| Crystal | Symmetry | Case | Functional | Remark | Result |
|---|---|---|---|---|---|
| rhombohedral Mn3Fe8Co | R32 | -2.25% strain along the [1-100] axis, no transverse cell relaxation | GGA-PBEsol | - | avg. NN distance rNN 2.371 Å; minimum distance from Co to its nearest neighbors 2.375 Å; longest Co bond length in the first coordination shell 2.422 Å |
| Mo2Se3Te | P3m1 | +1% uniaxial strain along [11-20], other dimensions held | PBE+D3(BJ) | - | avg. NN distance rNN 2.562 Å; minimum distance from Se to its nearest neighbors 2.528 Å; longest Se bond length in the first coordination shell 2.546 Å |
| rhombohedral PbCdSSe | R3m | +3% (0001) biaxial strain, out-of-plane dimension fixed | r2SCAN+rVV10 | - | avg. NN distance rNN 2.842 Å; minimum distance from Pb to its nearest neighbors 3.007 Å; longest Pb bond length in the first coordination shell 3.183 Å |
| Ag | Im-3m | - | GGA-PBE | doubtful | avg. NN distance rNN 2.860 Å; average distance from the Ag site to its 8 nearest neighbors 2.860 Å |
| tin disulfide | - | freestanding sheet, +1% uniaxial strain along the shortest lattice vector | GGA-PBEsol | - | avg. NN distance rNN 2.562 Å; z_max − z_min of the atomic positions 2.939 Å; minimum distance from Sn to its nearest neighbors 2.562 Å; longest Sn bond length in the first coordination shell 2.576 Å; lateral strain ε_lat (in-plane) -0.242 % |
| delta-gallium selenide | P63mc | +4.5% (0001) biaxial strain, out-of-plane dimension fixed | PBE+D3(BJ) | - | avg. NN distance rNN 2.502 Å; minimum distance from Ga to its nearest neighbors 2.469 Å; longest Ga bond length in the first coordination shell 2.535 Å |
| trigonal SnSi3 | P3m1 | cell parameters taken from GeSi3 | GGA-PBEsol | - | avg. NN distance rNN 2.324 Å; average distance from the Sn site to its 4 nearest neighbors 2.451 Å |
| monoclinic Sc3AlN4 | Cm | cell parameters taken from Ga3AlN4 | GGA-PBEsol | - | avg. NN distance rNN 1.897 Å; average distance from the Sc site to its 4 nearest neighbors 1.988 Å |
| rhombohedral zinc metatitanate | R3c | cell parameters taken from ZnZrO3 | GGA-PBEsol | - | avg. NN distance rNN 1.916 Å; average distance from the Ti site to its 6 nearest neighbors 2.077 Å |
| TeMoO6 | - | freestanding sheet | LDA | doubtful | avg. NN distance rNN 1.828 Å; z_max − z_min of the atomic positions 6.356 Å; cell parameter a 3.728 Å; average distance from the Te site to its 5 nearest neighbors 1.918 Å |
| LiNa2CuTe2 | P-6m2 | on the lattice of LiNa2CuSe2 | GGA-PBEsol | - | avg. NN distance rNN 2.630 Å; average distance from the Te site to its 3 nearest neighbors 2.396 Å |
| rhombohedral ScInN2 | R-3m | +1.5% (0001) biaxial strain, out-of-plane dimension fixed | GGA-PBEsol | - | avg. NN distance rNN 2.287 Å; minimum distance from Sc to its nearest neighbors 2.268 Å; longest Sc bond length in the first coordination shell 2.268 Å |
| hexagonal NbMo2ReS8 | P-6m2 | -2.25% (0001) biaxial strain, out-of-plane dimension fixed | PBE+D3(BJ) | - | avg. NN distance rNN 2.402 Å; minimum distance from Mo to its nearest neighbors 2.392 Å; longest Mo bond length in the first coordination shell 2.397 Å |
| orthorhombic beryllium bromide | Ibam | -3.6% strain along the [001] axis, no transverse cell relaxation | PBE+D3(BJ) | - | avg. NN distance rNN 2.179 Å; minimum distance from Be to its nearest neighbors 2.179 Å; longest Be bond length in the first coordination shell 2.179 Å |
| tetragonal LiAgGa2S4 | I-42m | +2.4% (001) biaxial strain, out-of-plane dimension fixed | GGA-PBEsol | - | avg. NN distance rNN 2.361 Å; minimum distance from Ga to its nearest neighbors 2.321 Å; longest Ga bond length in the first coordination shell 2.321 Å |
| δ-molybdenum mononitride | P63mc | sheared by +4.5% between the [0001] and [1-100] axes | GGA-PBEsol | doubtful: the cells may differ in a second way, such as a distortion that only some of them made, so their differences needn't come from the stated change | avg. NN distance rNN 2.111 Å; minimum distance from Mo to its nearest neighbors 2.097 Å; longest Mo bond length in the first coordination shell 2.231 Å |
| monoclinic molybdenum dibromide dioxide | Cc | sheared by +3% between the [001] and [010] axes | rev-vdW-DF2 | - | avg. NN distance rNN 2.038 Å; minimum distance from Mo to its nearest neighbors 1.741 Å; longest Mo bond length in the first coordination shell 1.765 Å |
| Sc3TaO7 | C2221 | +1.6% biaxial strain in the (010) plane, other dimensions held | GGA-PBEsol | - | avg. NN distance rNN 2.022 Å; minimum distance from Sc to its nearest neighbors 2.054 Å; longest Sc bond length in the first coordination shell 2.415 Å |
| hexagonal VMoN2 | P63/mmc | cell parameters taken from CrMoN2 | GGA-PBE | - | avg. NN distance rNN 2.077 Å; average distance from the V site to its 6 nearest neighbors 2.047 Å |
| BaPbHf2O6 | P4/mmm | +6.75% shear strain between [110] and [001] | GGA-PBEsol | - | avg. NN distance rNN 2.217 Å; minimum distance from Hf to its nearest neighbors 2.049 Å; longest Hf bond length in the first coordination shell 2.079 Å |
| tetragonal Fe13Co3 | P4/mmm | +3% (001) biaxial strain, out-of-plane dimension fixed | GGA-PBE | - | avg. NN distance rNN 2.513 Å; minimum distance from Fe to its nearest neighbors 2.509 Å; longest Fe bond length in the first coordination shell 2.526 Å |
| orthorhombic HfTi3O8 | Cmmm | +3% (100) biaxial strain, out-of-plane dimension fixed | r²SCAN | - | avg. NN distance rNN 1.999 Å; minimum distance from Ti to its nearest neighbors 1.967 Å; longest Ti bond length in the first coordination shell 2.098 Å |
| orthorhombic TiTaSiGe | Pmmm | +2% (001) biaxial strain, out-of-plane dimension fixed | GGA-PBE | - | avg. NN distance rNN 2.628 Å; minimum distance from Ti to its nearest neighbors 2.611 Å; longest Ti bond length in the first coordination shell 2.616 Å |
| hexagonal Pd3Pt3GeSi2 | P-6 | cell parameters taken from Pd3Ni3GeSi2 | GGA-PBE | - | avg. NN distance rNN 2.384 Å; average distance from the Pt site to its 4 nearest neighbors 2.364 Å |